HSE06 (relaxed in HSE06) predicts that F on O's site in amorphous Ga-Zn oxide (Ga:Zn = 1:5) (at an O site originally bonded to Ga at 1.87 Å, Zn at 2.02 Å, Zn at 2.03 Å, Zn at 2.12 Å) (remark: a learned potential made the glass; not checked against measurements; one site in one model; includes a lasting rearrangement of the glass) has an incorporation energy of ½F2 into the O vacancy (initial charge 0, final charge +1, Fermi energy at the CBM, negative if exothermic) of -4.94 eV and an incorporation energy of ½F2 into the O vacancy (initial charge +2, final charge +1, Fermi energy at the CBM, negative if exothermic) of -5.05 eV.
HSE06 (relaxed in HSE06) predicts that substitutional F on the O site in amorphous Ga-Zn-O (Ga:Zn = 1:1) (on a fourfold-coordinated O site with Ga (1.85, 1.89 Å) and Zn (2.12, 2.25 Å) neighbors in the defect-free host) (remark: a learned potential made the glass; not checked against measurements; one site in one model) has an incorporation energy of ½F2 into the O vacancy (initial charge 0, final charge +1, Fermi energy at the CBM, negative if exothermic) of -3.97 eV and an incorporation energy of ½F2 into the O vacancy (initial charge +2, final charge +1, Fermi energy at the CBM, negative if exothermic) of -5.04 eV.